Calculated properties

Formula  Symmetry  Case  Method  Result
cubic SrF2  -  on the r2SCAN structure  HSE06 with spin-orbit coupling  theoretical band-gap energy 9.02 eV
Sc2Al  P6_3/mmc  -  HSE06 hybrid DFT  atomic volume 21.3 Å³ per atom